Relaxed structures from a DFT study of Ga on Ta's site at the 1/2⟨111⟩ edge dislocation in Ta (Im-3m)

They can include metastable forms and reference structures, such as a clean host or a free molecule. Learned potentials proposed many of the starting structures, and made any amorphous part.

The defect in the dipole's cell (GaTa413), relaxed in PBEsol with the first 234 atoms held:
414
Lattice="32.7401 0 0 0.522 27.8847 -2.6796 0 0 8.0389" pbc="T T T"
Ta 11.855 17.828 -1.352
Ta 14.636 17.769 -1.359
Ta 6.124 22.392 -1.351
Ta 14.77 22.425 -1.352
Ta 9.01 22.459 -1.354
Ta 11.891 22.471 -1.352
Ta 3.021 26.77 -1.357
Ta 6.016 26.922 -1.368
Ta 8.977 27.024 -1.365
Ta 6.289 17.736 -1.341
Ta 9.064 17.816 -1.35
Ta 17.841 26.846 -1.341
Ta 11.919 27.045 -1.347
Ta 14.866 26.98 -1.337
Ta 6.184 5.792 -0.051
Ta 9.29 5.956 -0.074
Ta 5.526 10.532 -0.064
Ta 8.22 10.731 -0.057
Ta 0.45 1.016 0.001
Ta 18.372 1.148 -0.014
Ta 3.452 1.175 -0.011
Ta 6.456 1.334 -0.024
Ta 15.372 1.312 -0.002
Ta 9.433 1.44 -0.022
Ta 12.394 1.43 0
Ta 24.4 5.441 -0.013
Ta 27.278 5.415 -0.011
Ta 30.16 5.448 -0.01
Ta 0.31 5.53 -0.017
Ta 21.514 5.519 -0.007
Ta 3.221 5.647 -0.031
Ta 18.609 5.633 0.006
Ta 15.654 5.775 0.022
Ta 2.827 10.346 -0.049
Ta 18.999 10.337 0.022
Ta 16.301 10.52 0.037
Ta 13.612 10.721 0.035
Ta 10.917 10.816 -0.008
Ta 5.425 15.317 -0.012
Ta 8.166 15.443 -0.017
Ta 13.68 15.44 -0.005
Ta 10.923 15.487 -0.01
Ta 5.278 20.05 0.007
Ta 8.097 20.133 -0.005
Ta 13.757 20.134 -0.019
Ta 10.927 20.164 -0.012
Ta 5.075 24.625 -0.025
Ta 8.014 24.724 -0.022
Ta 13.852 24.733 -0.004
Ta 10.933 24.766 -0.014
Ta 12.561 5.95 0.053
Ta 7.46 8.271 1.176
Ta 10.058 8.4 1.231
Ta 26.304 3.124 1.326
Ta 29.222 3.143 1.336
Ta 23.382 3.18 1.318
Ta 32.152 3.226 1.341
Ta 20.44 3.291 1.316
Ta 2.375 3.358 1.334
Ta 17.459 3.445 1.331
Ta 5.379 3.523 1.317
Ta 14.437 3.62 1.349
Ta 8.407 3.675 1.308
Ta 11.422 3.705 1.332
Ta 26.337 7.727 1.329
Ta 29.168 7.74 1.324
Ta 23.509 7.775 1.338
Ta 31.992 7.807 1.313
Ta 2.052 7.918 1.29
Ta 4.8 8.064 1.252
Ta 4.556 12.866 1.307
Ta 7.261 13.045 1.297
Ta 10 13.134 1.318
Ta 7.211 17.77 1.335
Ta 9.994 17.827 1.328
Ta 12.784 17.816 1.326
Ta 7.087 22.419 1.327
Ta 9.971 22.469 1.326
Ta 12.85 22.462 1.329
Ta 4.022 26.824 1.318
Ta 15.854 26.941 1.343
Ta 7.006 26.964 1.311
Ta 9.959 27.041 1.319
Ta 12.899 27.032 1.338
Ta 20.7 7.869 1.353
Ta 17.931 8 1.388
Ta 15.235 8.176 1.435
Ta 15.479 12.982 1.357
Ta 12.756 13.113 1.352
Ta 12.629 8.385 1.503
Ta 4.202 5.692 2.644
Ta 7.202 5.856 2.614
Ta 10.363 5.958 2.646
Ta 1.011 10.242 2.645
Ta 3.728 10.404 2.624
Ta 6.424 10.602 2.617
Ta 9.121 10.777 2.63
Ta 1.449 1.067 2.677
Ta 19.371 1.094 2.661
Ta 4.454 1.229 2.664
Ta 16.371 1.258 2.674
Ta 7.45 1.376 2.654
Ta 13.385 1.398 2.68
Ta 10.42 1.453 2.664
Ta 25.359 5.426 2.667
Ta 28.238 5.42 2.67
Ta 22.477 5.488 2.669
Ta 31.122 5.47 2.668
Ta 1.277 5.566 2.659
Ta 19.581 5.592 2.681
Ta 16.645 5.724 2.694
Ta 13.601 5.907 2.734
Ta 17.199 10.456 2.713
Ta 14.51 10.66 2.716
Ta 11.815 10.803 2.696
Ta 6.336 15.366 2.664
Ta 14.595 15.405 2.675
Ta 9.084 15.467 2.664
Ta 11.843 15.481 2.672
Ta 6.216 20.083 2.682
Ta 9.04 20.15 2.671
Ta 14.699 20.112 2.657
Ta 11.871 20.161 2.666
Ta 6.058 24.664 2.655
Ta 8.988 24.746 2.66
Ta 14.828 24.707 2.678
Ta 11.906 24.763 2.67
Ta 8.321 8.349 3.827
Ta 5.696 8.124 3.917
Ta 27.276 3.122 4.009
Ta 21.424 3.248 3.995
Ta 24.357 3.154 4
Ta 30.196 3.165 4.017
Ta 0.395 3.265 4.02
Ta 3.371 3.411 4.008
Ta 18.457 3.39 4.005
Ta 6.389 3.582 3.99
Ta 15.448 3.561 4.022
Ta 9.412 3.696 3.997
Ta 12.428 3.689 4.02
Ta 27.281 7.724 4.008
Ta 0.189 7.84 3.988
Ta 21.633 7.833 4.026
Ta 24.45 7.754 4.015
Ta 30.111 7.757 4.001
Ta 2.975 7.963 3.957
Ta 10.906 8.393 4.021
Ta 5.456 12.93 3.983
Ta 16.379 12.921 4.033
Ta 8.17 13.087 3.979
Ta 10.92 13.139 4.009
Ta 13.668 13.081 4.038
Ta 5.37 17.695 4.024
Ta 8.136 17.797 4.011
Ta 10.925 17.831 4.008
Ta 13.711 17.797 4.004
Ta 5.159 22.36 4.012
Ta 8.049 22.442 4.005
Ta 13.809 22.446 4.009
Ta 10.931 22.473 4.006
Ta 5.021 26.875 3.994
Ta 16.845 26.896 4.022
Ta 7.993 26.998 3.992
Ta 10.939 27.048 4.005
Ta 13.882 27.01 4.021
Ta 18.849 7.953 4.055
Ta 16.126 8.109 4.093
Ta 13.497 8.335 4.184
Ta 17.372 1.202 5.349
Ta 5.456 1.284 5.339
Ta 8.444 1.413 5.335
Ta 26.318 5.417 5.347
Ta 29.198 5.43 5.35
Ta 23.439 5.462 5.347
Ta 32.085 5.498 5.346
Ta 2.246 5.605 5.333
Ta 5.189 5.74 5.317
Ta 8.249 5.922 5.276
Ta 1.921 10.292 5.318
Ta 4.627 10.466 5.299
Ta 7.32 10.672 5.3
Ta 10.018 10.806 5.327
Ta 7.25 15.409 5.342
Ta 10.004 15.482 5.346
Ta 12.814 20.15 5.343
Ta 9.983 20.16 5.349
Ta 4.088 24.581 5.337
Ta 7.038 24.697 5.336
Ta 9.961 24.76 5.342
Ta 32.195 0.968 5.363
Ta 2.45 1.121 5.352
Ta 11.407 1.449 5.353
Ta 14.378 1.357 5.36
Ta 20.549 5.554 5.356
Ta 17.63 5.677 5.368
Ta 14.644 5.837 5.394
Ta 11.507 5.959 5.377
Ta 18.097 10.394 5.388
Ta 15.404 10.589 5.397
Ta 12.712 10.77 5.39
Ta 4.518 15.263 5.351
Ta 15.508 15.362 5.352
Ta 12.762 15.465 5.354
Ta 7.156 20.11 5.358
Ta 15.805 24.675 5.359
Ta 12.879 24.753 5.352
Ta 9.189 8.391 6.52
Ta 3.892 8.011 6.624
Ta 6.586 8.191 6.572
Ta 25.331 3.135 6.682
Ta 28.249 3.129 6.692
Ta 22.405 3.211 6.675
Ta 31.172 3.193 6.699
Ta 1.382 3.31 6.697
Ta 19.451 3.338 6.679
Ta 4.373 3.466 6.682
Ta 16.456 3.501 6.696
Ta 7.401 3.637 6.664
Ta 10.419 3.708 6.684
Ta 13.432 3.663 6.708
Ta 25.393 7.737 6.691
Ta 28.225 7.728 6.686
Ta 22.569 7.802 6.701
Ta 31.052 7.78 6.677
Ta 1.123 7.877 6.66
Ta 19.771 7.909 6.722
Ta 3.656 12.804 6.67
Ta 6.357 12.991 6.659
Ta 14.575 13.037 6.719
Ta 9.083 13.117 6.666
Ta 11.839 13.132 6.7
Ta 17.023 8.051 6.76
Ta 14.357 8.252 6.83
Ta 11.758 8.401 6.805
Ta 25.483 17.102 -1.371
Ta 22.801 17.314 -1.391
Ta 20.106 17.487 -1.382
Ta 17.39 17.649 -1.371
Ta 26.721 21.859 -1.384
Ta 23.553 22.043 -1.384
Ta 20.567 22.209 -1.36
Ta 17.658 22.334 -1.355
Ta 26.802 26.421 -1.356
Ta 23.845 26.509 -1.368
Ta 20.845 26.68 -1.354
Ta 28.192 17.103 -1.342
Ta 30.869 17.246 -1.315
Ta 0.829 17.427 -1.311
Ta 3.543 17.598 -1.326
Ta 29.992 21.981 -1.305
Ta 33.035 22.154 -1.327
Ta 3.228 22.283 -1.342
Ta 29.758 26.471 -1.336
Ta 32.753 26.608 -1.346
Ta 24.723 19.572 -0.223
Ta 22.085 19.776 -0.09
Ta 27.268 0.832 -0.008
Ta 24.33 0.868 -0.025
Ta 30.213 0.891 0.003
Ta 21.37 0.984 -0.027
Ta 24.496 10.092 -0.006
Ta 27.283 10.056 -0.012
Ta 30.071 10.097 -0.016
Ta 21.731 10.191 0.005
Ta 32.836 10.199 -0.029
Ta 24.537 14.789 -0.02
Ta 27.286 14.759 -0.011
Ta 30.033 14.817 0.016
Ta 21.827 14.967 -0.031
Ta 32.742 14.972 0.009
Ta 2.706 15.148 -0.002
Ta 19.129 15.145 -0.02
Ta 16.417 15.312 -0.01
Ta 27.298 19.47 -0.006
Ta 2.489 19.924 0.027
Ta 19.353 19.933 -0.045
Ta 16.572 20.052 -0.028
Ta 25.797 24.167 -0.023
Ta 28.798 24.179 -0.002
Ta 22.775 24.315 -0.017
Ta 31.831 24.315 -0.004
Ta 2.107 24.483 -0.017
Ta 19.758 24.495 -0.005
Ta 16.787 24.639 0.003
Ta 29.87 19.565 0.128
Ta 32.504 19.771 0.063
Ta 26.364 12.411 1.326
Ta 29.124 12.425 1.332
Ta 23.612 12.481 1.325
Ta 31.869 12.535 1.33
Ta 20.885 12.63 1.334
Ta 1.85 12.689 1.318
Ta 18.18 12.797 1.346
Ta 26.385 17.081 1.311
Ta 23.708 17.237 1.292
Ta 21.01 17.43 1.291
Ta 4.452 17.648 1.349
Ta 18.302 17.599 1.305
Ta 15.558 17.734 1.317
Ta 27.885 21.91 1.343
Ta 24.63 21.964 1.288
Ta 1.282 22.199 1.342
Ta 21.565 22.158 1.314
Ta 4.196 22.323 1.334
Ta 18.624 22.295 1.323
Ta 15.731 22.399 1.327
Ta 27.785 26.422 1.335
Ta 24.83 26.47 1.314
Ta 30.76 26.517 1.341
Ta 21.847 26.625 1.319
Ta 1.02 26.665 1.329
Ta 18.843 26.791 1.336
Ta 29.061 17.144 1.364
Ta 31.765 17.307 1.374
Ta 1.728 17.489 1.365
Ta 31.039 22.046 1.359
Ta 25.547 19.481 2.513
Ta 22.361 0.94 2.649
Ta 22.725 14.904 2.644
Ta 22.967 19.71 2.578
Ta 20.27 19.885 2.618
Ta 17.505 20.016 2.645
Ta 25.31 0.848 2.659
Ta 28.246 0.843 2.678
Ta 31.201 0.926 2.683
Ta 25.424 10.071 2.672
Ta 28.214 10.063 2.667
Ta 30.997 10.124 2.66
Ta 22.65 10.153 2.681
Ta 19.906 10.285 2.695
Ta 28.211 14.742 2.668
Ta 25.454 14.783 2.658
Ta 30.938 14.862 2.697
Ta 0.902 15.031 2.685
Ta 20.029 15.088 2.656
Ta 3.61 15.207 2.675
Ta 17.324 15.258 2.667
Ta 0.659 19.83 2.724
Ta 3.414 19.969 2.699
Ta 26.788 24.145 2.674
Ta 29.818 24.218 2.677
Ta 23.781 24.251 2.653
Ta 20.76 24.437 2.672
Ta 32.847 24.376 2.671
Ta 3.102 24.535 2.659
Ta 17.772 24.597 2.682
Ta 28.096 19.507 2.831
Ta 30.705 19.645 2.796
Ta 24.526 12.449 4.005
Ta 27.283 12.403 4.01
Ta 30.041 12.458 4.014
Ta 21.79 12.577 4.011
Ta 32.779 12.581 4.008
Ta 2.753 12.748 3.994
Ta 19.08 12.739 4.022
Ta 27.285 17.065 4
Ta 24.584 17.177 3.983
Ta 21.913 17.371 3.974
Ta 32.668 17.369 4.05
Ta 2.633 17.547 4.04
Ta 19.206 17.544 3.978
Ta 16.474 17.694 3.993
Ta 25.713 21.864 3.968
Ta 29.036 21.962 4.032
Ta 22.555 22.105 3.984
Ta 32.062 22.106 4.031
Ta 2.257 22.243 4.02
Ta 19.596 22.254 3.996
Ta 16.693 22.368 4.004
Ta 25.82 26.434 4
Ta 28.769 26.437 4.024
Ta 22.851 26.561 3.995
Ta 31.755 26.561 4.019
Ta 2.023 26.719 4.005
Ta 19.845 26.734 4.012
Ta 29.967 17.201 4.05
Ta 23.831 19.659 5.206
Ta 26.29 0.834 5.345
Ta 23.348 0.9 5.331
Ta 20.374 1.038 5.336
Ta 26.353 10.061 5.349
Ta 29.143 10.077 5.346
Ta 31.917 10.161 5.336
Ta 26.371 14.749 5.34
Ta 23.638 14.863 5.326
Ta 20.931 15.029 5.332
Ta 18.228 15.204 5.342
Ga 26.391 19.352 5.275
Ta 21.159 19.835 5.293
Ta 18.433 19.975 5.319
Ta 15.638 20.084 5.334
Ta 24.8 24.176 5.316
Ta 1.109 24.432 5.348
Ta 21.763 24.376 5.346
Ta 29.229 0.862 5.363
Ta 23.572 10.119 5.357
Ta 20.816 10.238 5.369
Ta 29.116 14.792 5.364
Ta 31.838 14.915 5.373
Ta 1.802 15.092 5.361
Ta 31.606 19.714 5.434
Ta 1.561 19.879 5.394
Ta 4.341 20.01 5.372
Ta 27.798 24.135 5.37
Ta 30.823 24.259 5.361
Ta 18.76 24.548 5.359
Ta 28.961 19.556 5.504
Ta 25.447 12.422 6.683
Ta 28.205 12.411 6.689
Ta 22.7 12.529 6.685
Ta 30.957 12.492 6.691
Ta 0.947 12.633 6.682
Ta 19.982 12.682 6.697
Ta 17.28 12.858 6.709

The defect in the dipole's cell (GaTa413), relaxed in PBEsol with the first 233 atoms held:
414
Lattice="32.7401 0 0 0.522 27.8847 -2.6796 0 0 8.0389" pbc="T T T"
Ta 11.855 17.828 -1.352
Ta 14.636 17.769 -1.359
Ta 6.124 22.392 -1.351
Ta 14.77 22.425 -1.352
Ta 9.01 22.459 -1.354
Ta 11.891 22.471 -1.352
Ta 6.016 26.922 -1.368
Ta 8.977 27.024 -1.365
Ta 6.289 17.736 -1.341
Ta 9.064 17.816 -1.35
Ta 17.841 26.846 -1.341
Ta 11.919 27.045 -1.347
Ta 14.866 26.98 -1.337
Ta 6.184 5.792 -0.051
Ta 9.29 5.956 -0.074
Ta 5.526 10.532 -0.064
Ta 8.22 10.731 -0.057
Ta 0.45 1.016 0.001
Ta 18.372 1.148 -0.014
Ta 3.452 1.175 -0.011
Ta 6.456 1.334 -0.024
Ta 15.372 1.312 -0.002
Ta 9.433 1.44 -0.022
Ta 12.394 1.43 0
Ta 24.4 5.441 -0.013
Ta 27.278 5.415 -0.011
Ta 30.16 5.448 -0.01
Ta 0.31 5.53 -0.017
Ta 21.514 5.519 -0.007
Ta 3.221 5.647 -0.031
Ta 18.609 5.633 0.006
Ta 15.654 5.775 0.022
Ta 2.827 10.346 -0.049
Ta 18.999 10.337 0.022
Ta 16.301 10.52 0.037
Ta 13.612 10.721 0.035
Ta 10.917 10.816 -0.008
Ta 5.425 15.317 -0.012
Ta 16.416 15.313 -0.011
Ta 8.166 15.443 -0.017
Ta 13.68 15.44 -0.005
Ta 10.923 15.487 -0.01
Ta 8.097 20.133 -0.005
Ta 13.757 20.134 -0.019
Ta 10.927 20.164 -0.012
Ta 5.075 24.625 -0.025
Ta 16.786 24.638 0.001
Ta 8.014 24.724 -0.022
Ta 13.852 24.733 -0.004
Ta 10.933 24.766 -0.014
Ta 12.561 5.95 0.053
Ta 7.46 8.271 1.176
Ta 10.058 8.4 1.231
Ta 26.304 3.124 1.326
Ta 29.222 3.143 1.336
Ta 23.382 3.18 1.318
Ta 32.152 3.226 1.341
Ta 20.44 3.291 1.316
Ta 2.375 3.358 1.334
Ta 17.459 3.445 1.331
Ta 5.379 3.523 1.317
Ta 14.437 3.62 1.349
Ta 8.407 3.675 1.308
Ta 11.422 3.705 1.332
Ta 26.337 7.727 1.329
Ta 29.168 7.74 1.324
Ta 23.509 7.775 1.338
Ta 31.992 7.807 1.313
Ta 2.052 7.918 1.29
Ta 4.8 8.064 1.252
Ta 4.556 12.866 1.307
Ta 7.261 13.045 1.297
Ta 10 13.134 1.318
Ta 15.557 17.735 1.316
Ta 7.211 17.77 1.335
Ta 9.994 17.827 1.328
Ta 12.784 17.816 1.326
Ta 7.087 22.419 1.327
Ta 15.732 22.398 1.326
Ta 9.971 22.469 1.326
Ta 12.85 22.462 1.329
Ta 4.022 26.824 1.318
Ta 15.854 26.941 1.343
Ta 7.006 26.964 1.311
Ta 9.959 27.041 1.319
Ta 12.899 27.032 1.338
Ta 20.7 7.869 1.353
Ta 17.931 8 1.388
Ta 15.235 8.176 1.435
Ta 15.479 12.982 1.357
Ta 12.756 13.113 1.352
Ta 12.629 8.385 1.503
Ta 4.202 5.692 2.644
Ta 7.202 5.856 2.614
Ta 10.363 5.958 2.646
Ta 3.728 10.404 2.624
Ta 6.424 10.602 2.617
Ta 9.121 10.777 2.63
Ta 1.449 1.067 2.677
Ta 19.371 1.094 2.661
Ta 4.454 1.229 2.664
Ta 16.371 1.258 2.674
Ta 7.45 1.376 2.654
Ta 13.385 1.398 2.68
Ta 10.42 1.453 2.664
Ta 25.359 5.426 2.667
Ta 28.238 5.42 2.67
Ta 22.477 5.488 2.669
Ta 31.122 5.47 2.668
Ta 1.277 5.566 2.659
Ta 19.581 5.592 2.681
Ta 16.645 5.724 2.694
Ta 13.601 5.907 2.734
Ta 19.905 10.285 2.695
Ta 17.199 10.456 2.713
Ta 14.51 10.66 2.716
Ta 11.815 10.803 2.696
Ta 6.336 15.366 2.664
Ta 14.595 15.405 2.675
Ta 9.084 15.467 2.664
Ta 11.843 15.481 2.672
Ta 6.216 20.083 2.682
Ta 9.04 20.15 2.671
Ta 14.699 20.112 2.657
Ta 11.871 20.161 2.666
Ta 6.058 24.664 2.655
Ta 8.988 24.746 2.66
Ta 14.828 24.707 2.678
Ta 11.906 24.763 2.67
Ta 8.321 8.349 3.827
Ta 5.696 8.124 3.917
Ta 27.276 3.122 4.009
Ta 21.424 3.248 3.995
Ta 24.357 3.154 4
Ta 30.196 3.165 4.017
Ta 0.395 3.265 4.02
Ta 3.371 3.411 4.008
Ta 18.457 3.39 4.005
Ta 6.389 3.582 3.99
Ta 15.448 3.561 4.022
Ta 9.412 3.696 3.997
Ta 12.428 3.689 4.02
Ta 27.281 7.724 4.008
Ta 0.189 7.84 3.988
Ta 21.633 7.833 4.026
Ta 24.45 7.754 4.015
Ta 30.111 7.757 4.001
Ta 2.975 7.963 3.957
Ta 10.906 8.393 4.021
Ta 5.456 12.93 3.983
Ta 16.379 12.921 4.033
Ta 8.17 13.087 3.979
Ta 10.92 13.139 4.009
Ta 13.668 13.081 4.038
Ta 8.136 17.797 4.011
Ta 10.925 17.831 4.008
Ta 13.711 17.797 4.004
Ta 8.049 22.442 4.005
Ta 13.809 22.446 4.009
Ta 10.931 22.473 4.006
Ta 5.021 26.875 3.994
Ta 16.845 26.896 4.022
Ta 7.993 26.998 3.992
Ta 10.939 27.048 4.005
Ta 13.882 27.01 4.021
Ta 18.849 7.953 4.055
Ta 16.126 8.109 4.093
Ta 13.497 8.335 4.184
Ta 20.37 1.039 5.337
Ta 17.372 1.202 5.349
Ta 5.456 1.284 5.339
Ta 8.444 1.413 5.335
Ta 26.318 5.417 5.347
Ta 29.198 5.43 5.35
Ta 23.439 5.462 5.347
Ta 32.085 5.498 5.346
Ta 2.246 5.605 5.333
Ta 5.189 5.74 5.317
Ta 8.249 5.922 5.276
Ta 1.921 10.292 5.318
Ta 4.627 10.466 5.299
Ta 7.32 10.672 5.3
Ta 10.018 10.806 5.327
Ta 7.25 15.409 5.342
Ta 10.004 15.482 5.346
Ta 12.814 20.15 5.343
Ta 15.638 20.085 5.333
Ta 9.983 20.16 5.349
Ta 7.038 24.697 5.336
Ta 9.961 24.76 5.342
Ta 2.45 1.121 5.352
Ta 11.407 1.449 5.353
Ta 14.378 1.357 5.36
Ta 20.549 5.554 5.356
Ta 17.63 5.677 5.368
Ta 14.644 5.837 5.394
Ta 11.507 5.959 5.377
Ta 18.097 10.394 5.388
Ta 15.404 10.589 5.397
Ta 12.712 10.77 5.39
Ta 15.508 15.362 5.352
Ta 12.762 15.465 5.354
Ta 7.156 20.11 5.358
Ta 15.805 24.675 5.359
Ta 12.879 24.753 5.352
Ta 9.189 8.391 6.52
Ta 3.892 8.011 6.624
Ta 6.586 8.191 6.572
Ta 25.331 3.135 6.682
Ta 28.249 3.129 6.692
Ta 22.405 3.211 6.675
Ta 31.172 3.193 6.699
Ta 1.382 3.31 6.697
Ta 19.451 3.338 6.679
Ta 4.373 3.466 6.682
Ta 16.456 3.501 6.696
Ta 7.401 3.637 6.664
Ta 10.419 3.708 6.684
Ta 13.432 3.663 6.708
Ta 25.393 7.737 6.691
Ta 28.225 7.728 6.686
Ta 22.569 7.802 6.701
Ta 31.052 7.78 6.677
Ta 1.123 7.877 6.66
Ta 19.771 7.909 6.722
Ta 17.279 12.858 6.708
Ta 6.357 12.991 6.659
Ta 14.575 13.037 6.719
Ta 9.083 13.117 6.666
Ta 11.839 13.132 6.7
Ta 17.023 8.051 6.76
Ta 14.357 8.252 6.83
Ta 11.758 8.401 6.805
Ta 25.486 17.134 -1.37
Ta 22.815 17.312 -1.385
Ta 20.114 17.489 -1.385
Ta 17.391 17.648 -1.371
Ta 26.774 21.848 -1.358
Ta 23.556 22.052 -1.378
Ta 20.57 22.21 -1.366
Ta 17.656 22.332 -1.357
Ta 26.806 26.418 -1.355
Ta 23.845 26.518 -1.366
Ta 20.844 26.682 -1.351
Ta 3.023 26.772 -1.359
Ta 28.192 17.068 -1.347
Ta 30.874 17.255 -1.312
Ta 0.832 17.429 -1.316
Ta 3.542 17.599 -1.327
Ta 30.038 21.993 -1.322
Ta 33.047 22.154 -1.337
Ta 3.228 22.286 -1.345
Ta 29.756 26.461 -1.335
Ta 32.752 26.608 -1.344
Ta 24.73 19.605 -0.164
Ta 22.073 19.781 -0.076
Ta 27.271 0.832 -0.009
Ta 24.333 0.87 -0.026
Ta 30.213 0.887 0.006
Ta 21.369 0.989 -0.025
Ta 24.496 10.093 -0.007
Ta 27.282 10.057 -0.012
Ta 30.07 10.096 -0.017
Ta 21.731 10.195 0.004
Ta 32.835 10.2 -0.029
Ta 27.287 14.74 -0.013
Ta 24.546 14.823 -0.031
Ta 30.029 14.822 0.007
Ta 21.833 14.974 -0.031
Ta 32.742 14.972 0.007
Ta 2.705 15.15 -0.003
Ta 19.131 15.149 -0.021
Ga 27.293 19.331 -0.015
Ta 2.486 19.927 0.024
Ta 19.362 19.931 -0.047
Ta 5.277 20.048 0.006
Ta 16.575 20.051 -0.029
Ta 25.793 24.147 -0.04
Ta 28.792 24.142 0.016
Ta 22.761 24.323 -0.016
Ta 31.826 24.309 -0.005
Ta 2.105 24.485 -0.018
Ta 19.748 24.499 -0.004
Ta 29.857 19.601 0.142
Ta 32.514 19.775 0.055
Ta 26.364 12.407 1.323
Ta 29.124 12.425 1.329
Ta 23.612 12.49 1.323
Ta 31.87 12.533 1.327
Ta 20.885 12.63 1.332
Ta 1.851 12.689 1.317
Ta 18.181 12.799 1.346
Ta 26.387 17.07 1.319
Ta 29.093 17.132 1.343
Ta 23.706 17.259 1.289
Ta 21.011 17.431 1.294
Ta 4.455 17.648 1.347
Ta 18.303 17.6 1.304
Ta 27.792 21.848 1.333
Ta 24.543 22 1.3
Ta 1.278 22.2 1.345
Ta 21.54 22.164 1.316
Ta 4.196 22.324 1.333
Ta 18.624 22.294 1.322
Ta 27.788 26.416 1.33
Ta 24.837 26.472 1.311
Ta 30.749 26.504 1.344
Ta 21.843 26.627 1.323
Ta 1.013 26.661 1.329
Ta 18.838 26.794 1.336
Ta 31.767 17.309 1.362
Ta 1.731 17.487 1.363
Ta 31.024 22.042 1.358
Ta 25.608 19.528 2.466
Ta 1.01 10.244 2.645
Ta 22.731 14.915 2.645
Ta 22.99 19.719 2.576
Ta 20.274 19.887 2.627
Ta 17.506 20.014 2.647
Ta 25.313 0.846 2.659
Ta 28.249 0.839 2.676
Ta 22.361 0.941 2.652
Ta 31.2 0.923 2.684
Ta 25.422 10.073 2.671
Ta 28.213 10.06 2.666
Ta 30.995 10.123 2.659
Ta 22.649 10.153 2.68
Ta 25.448 14.758 2.663
Ta 28.203 14.762 2.671
Ta 30.943 14.856 2.693
Ta 0.904 15.031 2.682
Ta 20.031 15.089 2.655
Ta 3.609 15.206 2.673
Ta 17.324 15.26 2.666
Ta 0.664 19.828 2.728
Ta 3.414 19.97 2.697
Ta 26.797 24.146 2.659
Ta 29.8 24.203 2.682
Ta 23.771 24.267 2.662
Ta 20.747 24.444 2.672
Ta 32.833 24.37 2.669
Ta 3.1 24.535 2.658
Ta 17.769 24.597 2.682
Ta 28.161 19.46 2.762
Ta 30.735 19.637 2.779
Ta 24.526 12.449 4.004
Ta 27.283 12.405 4.006
Ta 30.041 12.449 4.01
Ta 21.791 12.58 4.009
Ta 32.779 12.582 4.005
Ta 2.753 12.746 3.993
Ta 19.081 12.74 4.022
Ta 27.289 17.065 4.006
Ta 24.611 17.188 3.973
Ta 29.968 17.185 4.042
Ta 21.914 17.373 3.969
Ta 32.668 17.369 4.049
Ta 2.633 17.546 4.037
Ta 19.212 17.548 3.98
Ta 5.368 17.694 4.022
Ta 16.477 17.694 3.992
Ta 25.65 21.926 3.975
Ta 28.928 21.922 4.041
Ta 22.547 22.111 3.992
Ta 32.037 22.1 4.027
Ta 2.258 22.244 4.016
Ta 19.592 22.253 4.001
Ta 5.161 22.36 4.01
Ta 16.693 22.367 4.005
Ta 25.82 26.441 3.996
Ta 28.773 26.434 4.019
Ta 22.843 26.576 3.996
Ta 31.752 26.559 4.02
Ta 2.019 26.718 4.004
Ta 19.839 26.738 4.013
Ta 26.429 19.46 5.244
Ta 23.855 19.646 5.241
Ta 26.292 0.835 5.343
Ta 23.349 0.903 5.33
Ta 26.352 10.059 5.349
Ta 29.143 10.075 5.344
Ta 31.918 10.158 5.335
Ta 26.369 14.763 5.342
Ta 29.126 14.756 5.35
Ta 23.631 14.858 5.322
Ta 20.931 15.032 5.332
Ta 18.229 15.203 5.342
Ta 4.516 15.264 5.35
Ta 21.184 19.834 5.289
Ta 18.436 19.974 5.32
Ta 24.783 24.21 5.335
Ta 1.104 24.428 5.345
Ta 21.756 24.385 5.349
Ta 4.091 24.583 5.335
Ta 29.229 0.86 5.361
Ta 32.192 0.968 5.362
Ta 23.571 10.12 5.356
Ta 20.816 10.238 5.369
Ta 31.844 14.913 5.37
Ta 1.804 15.09 5.359
Ta 31.597 19.712 5.444
Ta 1.574 19.882 5.389
Ta 4.346 20.011 5.369
Ta 27.786 24.143 5.356
Ta 30.815 24.255 5.355
Ta 18.757 24.55 5.359
Ta 28.979 19.525 5.548
Ta 25.443 12.425 6.684
Ta 28.202 12.406 6.689
Ta 22.699 12.532 6.687
Ta 30.956 12.491 6.69
Ta 0.946 12.633 6.681
Ta 19.981 12.684 6.697
Ta 3.654 12.806 6.669
